[HSE06 with spin-orbit coupling where it matters, at 300 K] tricalcium aluminate (I4/mmm, no. 139): density of states effective mass for electrons m_de with the HSE06 hybrid functional = 0.59 m0
[HSE06 with spin-orbit coupling where it matters, at 300 K] calcite-type scandium borate (R-3c, no. 167): density of states effective mass for electrons m_de with the HSE06 hybrid functional = 2.95 m0
[HSE06 with spin-orbit coupling where it matters, at 300 K] beta-strontium cyanamide (R-3m, no. 166): density of states effective mass for electrons m_de with the HSE06 hybrid functional = 0.59 m0
[HSE06 with spin-orbit coupling where it matters, at 300 K] TiSnO4 (Cmmm, no. 65): density of states effective mass for electrons m_de with the HSE06 hybrid functional = 0.68 m0
[HSE06 with spin-orbit coupling where it matters, at 300 K] LuAlO3 (Pnma): density of states effective mass for electrons m_de with the HSE06 hybrid functional = 0.42 m0
[HSE06 with spin-orbit coupling where it matters, at 300 K] BeGeN2 (Pmc21, no. 26): density of states effective mass for electrons m_de with the HSE06 hybrid functional = 0.31 m0
[HSE06 with spin-orbit coupling where it matters, at 300 K] scheelite-type AgTcO4 (I41/a): density of states effective mass for electrons m_de with the HSE06 hybrid functional = 2.15 m0
[HSE06 with spin-orbit coupling where it matters, at 300 K] Bi2Te2O7 (C2/m, no. 12): density of states effective mass for electrons m_de with the HSE06 hybrid functional = 1.28 m0